Calculated properties

With PBE, we obtain for Sc2AlInN4 (space group Cm, no. 8) a static dielectric constant of 47.7.

Calculations on scheelite-type sodium perrhenate with PBEsol (remark: doubtful: the run may have ended in a false, metastable or unconverged electronic or spin state) yield a static dielectric constant of 8.2.

With PBE, we obtain for InAlO3 (space group R3c) a static dielectric constant of 14.2.

With PBEsol, we obtain for Mg2TiSnO6 (space group R3, no. 146) a static dielectric constant of 14.8.

Calculations on ordered BeSe0.25S0.75 (space group P-43m, no. 215) with PBEsol yield a static dielectric constant of 7.4.

Calculations on cubic strontium stannate with PBE (remark: doubtful) yield a static dielectric constant of 90.0. When SrSnO3 (Pnma) is measured, the static permittivity is 12 (ceramic).

Calculations on ordered Hf2.5Zr0.5N4 (space group I-4, no. 82) with PBEsol yield a static dielectric constant of 14.5.

With PBE, we obtain for Ti2N2O (space group Cmc21) a static dielectric constant of 12.0.

With PBEsol, we obtain for ordered Mg0.5Zn0.5O (space group P4/mmm, no. 123) a static dielectric constant of 16.1.

With PBEsol, we obtain for LiMg4B3N6 (space group Im-3m, no. 229) (remark: doubtful) a static dielectric constant of 23.8.

Calculations on Mg4SnGeSi2N8 (space group P1, no. 1) with PBEsol yield a static dielectric constant of 9.3.

With PBEsol, we obtain for ScGaAl2N4 (space group Pm, no. 6) a static dielectric constant of 10.6.

Calculations on Li3AlGa2O6 (space group C2/m, no. 12) with PBEsol yield a static dielectric constant of 14.4.

Calculations on Cs2SnBr3Cl3 (space group Fmm2, no. 42) with PBEsol yield a static dielectric constant of 6.7.

With PBEsol, we obtain for CaCdC2O6 (space group R-3, no. 148) a static dielectric constant of 9.4.

Calculations on ordered AlP0.5As0.5 (space group R3m, no. 160) with PBEsol yield a static dielectric constant of 11.0.